Computed values

r²SCAN+U gives CsCdUBr6 in P312 a volume of 43 Å³/atom.
r2SCAN meta-GGA predicts that Ca2Ir4ZnSi3 in P-4m2 has a volume of 17 Å³/atom.